DFT results

formula  space group  theory  result
MnSnGeO6  P-31c  Boltzmann equation in r2SCAN+U  wave-like tunneling fraction of the lattice thermal conductivity at 300 K from the Boltzmann transport equation with r2SCAN+U 1.47 %; mean phonon Γ/ω at 300 K (r2SCAN+U BTE) 0.72 %
LuCu6Ta7O22  C2  Boltzmann equation in r2SCAN+U  wave-like tunneling fraction of the lattice thermal conductivity at 300 K from the Boltzmann transport equation with r2SCAN+U 30.21 %; ratio of κph along the most conductive direction to that along the least conductive (300 K, Boltzmann equation, r²SCAN+U) 1.41; r2SCAN+U BTE phonon thermal conductivity κph in the direction of poorest heat conduction at 300 K 1.92 W/mK; mean phonon Γ/ω (r2SCAN+U, 300 K) 3.1 %; mean phonon thermal conductivity κph at 300 K calculated using r2SCAN with a Hubbard U correction 2.21 W/mK
NiTi₂O₅ (nickel titanium oxide)  Cmcm  Boltzmann equation in r2SCAN+U  wave-like tunneling fraction of the lattice thermal conductivity at 300 K from the Boltzmann transport equation with r2SCAN+U 7.53 %; mean phonon Γ/ω at 300 K (r2SCAN+U BTE) 3.03 %
Sr6Ni5O15  R-3  Boltzmann equation in r2SCAN+U  wave-like tunneling fraction of the lattice thermal conductivity at 300 K from the Boltzmann transport equation with r2SCAN+U 41.87 %; mean phonon Γ/ω (r2SCAN+U, 300 K) 4.2 %
Co₄Nb₂O₉ (cobalt niobium oxide)  P-3c1  Boltzmann equation in r2SCAN+U  wave-like tunneling fraction of the lattice thermal conductivity at 300 K from the Boltzmann transport equation with r2SCAN+U 16.00 %; mean phonon Γ/ω (r2SCAN+U, 300 K) 3.3 %
LiNiCr(PO4)2  Pmn21  Boltzmann equation in r2SCAN+U  wave-like tunneling fraction of the lattice thermal conductivity at 300 K from the Boltzmann transport equation with r2SCAN+U 4.48 %; mean phonon Γ/ω at 300 K (r2SCAN+U BTE) 1.71 %
Zn₂WO₄ (zinc tungsten oxide)  C2/c  Boltzmann equation in r2SCAN+U  wave-like tunneling fraction of the lattice thermal conductivity at 300 K from the Boltzmann transport equation with r2SCAN+U 21.95 %; ratio of κph along the most conductive direction to that along the least conductive (300 K, Boltzmann equation, r²SCAN+U) 2.48; r2SCAN+U BTE phonon thermal conductivity κph in the direction of poorest heat conduction at 300 K 0.93 W/mK; mean phonon Γ/ω at 300 K (r2SCAN+U BTE) 7.45 %; r2SCAN+U BTE lattice thermal conductivity κ_lat at 300 K, averaged over x, y and z 1.66 W/mK
Mg₂FeGaAl₂O₈  P222₁  Boltzmann equation in r2SCAN+U  wave-like tunneling fraction of the lattice thermal conductivity at 300 K from the Boltzmann transport equation with r2SCAN+U 3.67 %; mean phonon Γ/ω at 300 K (r2SCAN+U BTE) 1.14 %
NbV₃O₄(PO₄)₄  P4  Boltzmann equation in r2SCAN+U+rVV10  wave-like tunneling fraction of the lattice thermal conductivity at 300 K from the Boltzmann transport equation with r2SCAN+U 6.03 %; mean phonon Γ/ω (r2SCAN+U, 300 K) 1.2 %
CaCu₃O₄ (calcium copper oxide)  Pm-3n  Boltzmann equation in r2SCAN+U  wave-like tunneling fraction of the lattice thermal conductivity at 300 K from the Boltzmann transport equation with r2SCAN+U 4.00 %; mean phonon Γ/ω at 300 K (r2SCAN+U BTE) 1.10 %
Mn2GeO4  Pbam  Boltzmann equation in r2SCAN+U  wave-like tunneling fraction of the lattice thermal conductivity at 300 K from the Boltzmann transport equation with r2SCAN+U 6.38 %; mean phonon Γ/ω (r2SCAN+U, 300 K) 2.3 %
Ni₆O₇ (nickel oxide)  P-1  Boltzmann equation in r2SCAN+U  wave-like tunneling fraction of the lattice thermal conductivity at 300 K from the Boltzmann transport equation with r2SCAN+U 6.54 %; mean phonon Γ/ω at 300 K (r2SCAN+U BTE) 1.64 %
CuBe₄CoO₆ (copper beryllium cobalt oxide)  R3m  Boltzmann equation in r2SCAN+U  wave-like tunneling fraction of the lattice thermal conductivity at 300 K from the Boltzmann transport equation with r2SCAN+U 0.13 %; ratio of κph along the most conductive direction to that along the least conductive (300 K, Boltzmann equation, r²SCAN+U) 4.87; r2SCAN+U BTE phonon thermal conductivity κph in the direction of poorest heat conduction at 300 K 32.33 W/mK; mean phonon Γ/ω at 300 K (r2SCAN+U BTE) 0.30 %; mean phonon thermal conductivity κph at 300 K calculated using r2SCAN with a Hubbard U correction 115.7 W/mK
WBO₃  P6₃/m  Boltzmann equation in r2SCAN+U  wave-like tunneling fraction of the lattice thermal conductivity at 300 K from the Boltzmann transport equation with r2SCAN+U 1.00 %; mean phonon Γ/ω at 300 K (r2SCAN+U BTE) 1.00 %
Ni5O8  R-3m  Boltzmann equation in r2SCAN+U  wave-like tunneling fraction of the lattice thermal conductivity at 300 K from the Boltzmann transport equation with r2SCAN+U 1.07 %; mean phonon Γ/ω (r2SCAN+U, 300 K) 0.7 %
NiS₂O₆F₂  P-3  Boltzmann equation in r2SCAN+U+rVV10  wave-like tunneling fraction of the lattice thermal conductivity at 300 K from the Boltzmann transport equation with r2SCAN+U 8.66 %; mean phonon Γ/ω at 300 K (r2SCAN+U BTE) 2.96 %
CdZn₃Ni₄Pd₂Pt₂O₁₆  C2  Boltzmann equation in r2SCAN+U  wave-like tunneling fraction of the lattice thermal conductivity at 300 K from the Boltzmann transport equation with r2SCAN+U 1.69 %; mean phonon Γ/ω at 300 K (r2SCAN+U BTE) 0.88 %
Pb₂MoO₄ (lead molybdenum oxide)  P2₁/c  Boltzmann equation in r2SCAN+U  wave-like tunneling fraction of the lattice thermal conductivity at 300 K from the Boltzmann transport equation with r2SCAN+U 8.10 %; mean phonon Γ/ω at 300 K (r2SCAN+U BTE) 3.77 %
WO₂F  C2/c  Boltzmann equation in r2SCAN+U  wave-like tunneling fraction of the lattice thermal conductivity at 300 K from the Boltzmann transport equation with r2SCAN+U 4.15 %; mean phonon Γ/ω at 300 K (r2SCAN+U BTE) 2.30 %
BiMnGaO₅ (bismuth manganese gallium oxide)  Pbam  Boltzmann equation in r2SCAN+U  wave-like tunneling fraction of the lattice thermal conductivity at 300 K from the Boltzmann transport equation with r2SCAN+U 11.21 %; mean phonon Γ/ω (r2SCAN+U, 300 K) 2.0 %
MgNiO2  I41/amd  Boltzmann equation in r2SCAN+U  wave-like tunneling fraction of the lattice thermal conductivity at 300 K from the Boltzmann transport equation with r2SCAN+U 1.29 %; mean phonon Γ/ω at 300 K (r2SCAN+U BTE) 1.02 %
GeVO₄  I4₁md  Boltzmann equation in r2SCAN+U  wave-like tunneling fraction of the lattice thermal conductivity at 300 K from the Boltzmann transport equation with r2SCAN+U 3.48 %; mean phonon Γ/ω at 300 K (r2SCAN+U BTE) 1.52 %
T′-lanthanum cuprate  -  Boltzmann equation in r2SCAN+U  wave-like tunneling fraction of the lattice thermal conductivity at 300 K from the Boltzmann transport equation with r2SCAN+U 4.00 %; mean phonon Γ/ω at 300 K (r2SCAN+U BTE) 2.50 %
Ag2TiO3  P63  Boltzmann equation in r2SCAN+U  wave-like tunneling fraction of the lattice thermal conductivity at 300 K from the Boltzmann transport equation with r2SCAN+U 24.78 %; ratio of κph along the most conductive direction to that along the least conductive (300 K, Boltzmann equation, r²SCAN+U) 1.08; r2SCAN+U BTE phonon thermal conductivity κph in the direction of poorest heat conduction at 300 K 1.88 W/mK; mean phonon Γ/ω at 300 K (r2SCAN+U BTE) 3.48 %; mean phonon thermal conductivity κph at 300 K calculated using r2SCAN with a Hubbard U correction 1.98 W/mK